Simulation summary

Formula & System & Method & Remark & Result \\
\hline
Br-substituted In$_2$O$_3$ (Ia-3, 2.08% of O atoms replaced, dopant density 9.5×10²⁰ cm⁻³) & periodic dopants in charge state q = 0, undoped lattice parameters from r2SCAN, w/o SOC & TASK on r2SCAN geometries & not checked against measurements & Fermi level above the conduction band edge (undoped host with as many electrons in jellium) 1.119 eV \\
amorphous Si$_2$N$_2$O with surface densities of 1.7 NH$_2$, 3.4 OH and 3.4 NH per nm² & surface N atom (bonded to 2 H and Si, and to Zr of the adsorbate; level with the adsorbate-free surface's top heavy atom; one of 2 alike) beside intact adsorbed ZrCl4, surface coverage 0.85 nm⁻² & r2SCAN ΔSCF on r2SCAN+rVV10 geometries & its lab check passed, but had no case like this; one small patch, and a learned potential made the glass; the surface is metastable, as it has a lower form & core-level N 1s binding energy (from the vacuum level of the adsorbate-free surface, calibrated to one measured line) 404.35 eV; core-level N 1s binding-energy shift (relative to the substrate's own line) 2.15 eV; initial-state part of the N 1s shift (relative to the substrate's own line) 1.41 eV; final-state (screening) part of the N 1s shift (relative to the substrate's own line) 0.74 eV \\
reactant complex of the gas-phase abstraction Ti(CH3CH(CH3)O)4 + CH3 → Ti(CH3CH(CH3)O)3(CH3C(CH3)O) + CH4 & calculated as a doublet & PBE0-D3(BJ)//ωB97X-D3(BJ) & not checked against measurements & enthalpy at 298 K relative to the separated reactants -7.2 kJ/mol \\
α-cristobalite SiO2(101) with 4.9 single silanols per nm² & band of the Si-O stretch of OH bonded to Si (mixed with the motion of the slab's own bonds; 2 modes per cell) at the reacting site after the step O-HfI3* + H2O → O-HfI2(OH)* + HI (earlier: HfI4 binds at O-H and loses I as HI), 1.6 nm² cell & rev-vdW-DF2 & the product may have lower forms & mean length of the stretching bonds 1.631 Å \\
O at an interstitial site in the Σ3(111)[1$\bar{1}$0] symmetric tilt grain boundary of bcc Mo & one O per 0.17 nm² of grain boundary, 0 K tensile test along the boundary normal without Poisson contraction, 30-site bicrystal, smallest width 4.5 Å, boundary separation 14 Å, strain referenced to the pristine bicrystal length, tensile positive & r2SCAN & not fully relaxed & normal stress (at 15% strain) 11.8 GPa; normal stress (at 18% strain) 10.8 GPa \\
AlN(0001), with OH on three in four of the top Al atoms and H2O on the rest & band of the O-H stretch of OH bonded to Al (one mode per cell), 1.0 nm² cell & r2SCAN+rVV10 & not checked against measurements; the slab has an unscreened polarization field; noisy force constants & infrared intensity (per cell, field normal to the surface) 9.4 km/mol \\
β-Si$_3$N$_4$ (0001) facet functionalized with NH$_2$ at 6.0/nm² and NH at 6.0/nm² & N atom (in a molecule with no bond to the surface; bonded to 2 C and Sn; accepting an H bond from N; one of 4 alike) of intact adsorbed Sn(NMe2)4, surface coverage 0.67 nm⁻² & HSE06 ΔSCF on r2SCAN+rVV10 geometries & not checked against measurements & core-level N 1s binding-energy shift (relative to N bonded to 2 C and Sn in gaseous Sn(NMe2)4) -0.47 eV \\
Si-Si bond oxidation of SiH$_3$-SiH$_3$ (silicon cluster model) by H$_2$O$_2$ in aqueous solution & single-step oxidation mechanism, +1 explicit H2O, 1 M etchant & ωB97M-V/SMD//B3LYP-D4 & this method missed its lab check & Gibbs energy of the reactant complex relative to the separated reactants (25 °C) 27.5 kJ/mol; Gibbs energy of the transition state relative to the separated reactants (2 Si-O bonds form, Si-Si breaks and O-O breaks, 25 °C) 135.2 kJ/mol; Gibbs energy of the product complex relative to the separated reactants (25 °C) -479.7 kJ/mol \\
α-GaN & complex of Be at the Ga position and Al at the Ga position, total magnetic moment 1 μB for q = 0 and 0 μB for q = -1 & DD-r2SCAN & such values missed their lab check & vertical emission energy if radiative (electron capture at charge 0) 1.73 eV; vertical photoionization energy (hole release from charge 0) 1.96 eV \\
gaseous MgI(NH2) & name: amidoiodomagnesium & binary-encounter-Bethe (BEB) theory on G0W0 levels//ωB97X-D3(BJ) & not checked against measurements & electron-impact ionization rate coefficient (Maxwellian electrons, kT = 2 eV) 6.8e-16 m³/s; electron-impact ionization rate coefficient (Maxwellian electrons, kT = 3 eV) 4.7e-15 m³/s; electron-impact ionization rate coefficient (Maxwellian electrons, kT = 5 eV) 2.5e-14 m³/s; electron-impact ionization rate coefficient (Maxwellian electrons, kT = 10 eV) 1e-13 m³/s \\
aqueous [Cr(C2H7O7P2)(H2O)5]²⁺ & octahedral, quartet, ligand bound by 1 phosphoryl O, protonated at alcohol O and phosphoryl O ×3; ligand, in any protonation state: 1-hydroxyethane-1,1-diphosphonate & ωB97M-V/SMD//B3LYP-D4 with no outer waters & - & intrinsic atomic orbital charge on Cr 1.59 e; intrinsic atomic orbital charge on the 1-hydroxyethane-1,1-diphosphonate ligand -0.46 e; mean intrinsic atomic orbital charge per water ligand 0.17 e; intrinsic atomic orbital charge on the most positive H 0.452 e; spin population on Cr 2.92 \\
the reaction Ir(MeCp)(cod)* → Ir(cod)* + (MeCp)* on Ir(111) precovered with 5.6 CO per nm² & 1.61 nm² cell, cod: 1,5-cyclooctadiene & rev-vdW-DF2 & this method missed its lab check on clean surfaces' barriers; DFT didn't follow the whole path & activation barrier from the adsorbed reactant 1.27 eV; energy of the transition state relative to the gas-phase reactant 0.16 eV \\